Computed values

| crystal | space group | method | result |
|---|---|---|---|
| C20H20N6O8Zn | P-1 | r2SCAN+rVV10 | 24 component of the elastic stiffness tensor in Voigt notation -0.3 GPa; 25 component of the elastic stiffness tensor in Voigt notation 4.6 GPa; 26 component of the elastic stiffness tensor in Voigt notation -3.2 GPa; 34 component of the elastic stiffness tensor in Voigt notation -9.3 GPa; 35 component of the elastic stiffness tensor in Voigt notation 45.0 GPa; 36 component of the elastic stiffness tensor in Voigt notation -7.5 GPa |
| RbEuPS4 | P21/m | r2SCAN+rVV10 | magnitude of C_Q(Eu) 197 MHz; highest NQR transition frequency for Eu 57.3 MHz; principal component of the electric field gradient at the phosphorus site 0.84 ×10²¹ V/m²; η_Q(P) 0.37 |
| CaHgGa2Cl8 | R-3 | r2SCAN+rVV10 | theoretical band gap 2.88 eV |
| Y3CoIn3Si2 | P-62m | DFT-r2SCAN | mean Bader atomic volume of yttrium 16.3 Å^3; mean Bader atomic volume of cobalt 18.0 Å^3; mean Bader atomic volume of indium 22.9 Å^3; mean Bader atomic volume of silicon 27.1 Å^3 |